| compound | case | functional | remark | V-site ECoN | largest vanadium shift from the ideal position [Å] | mean Ga–X distance (X = bonded atom) [Å] | d_min of Ga bonds [Å] | Ga-site ECoN | largest gallium shift from the ideal position [Å] |
|---|---|---|---|---|---|---|---|---|---|
| anatase-phase TiO2 in which 1 Ga and 1 V replace Ti atoms in a cell of 16 formula units | most stable arrangement identified, P1 cell fully relaxed at 0 GPa | r2SCAN+rVV10 | not checked against measurements | 5.2 | 0.20 | 1.964 | 1.920 | 5.7 | 0.05 |